Computed values

compound, space group, method, result
Sr2SH2, I4/mmm, PET-MAD-S 1.6+D3(BJ) (machine-learned potential), Hill shear modulus 30.81 GPa; Young's modulus (Voigt–Reuss–Hill average) 76.92 GPa; elastic stiffness c11 131.8 GPa; elastic stiffness c12 6.86 GPa; elastic stiffness c13 18.83 GPa; elastic stiffness c33 106.5 GPa
Mo3TiS4Te4, "P3m1, No. 156", r2SCAN+D3(BJ), formation energy from the elements -0.71 eV atom⁻¹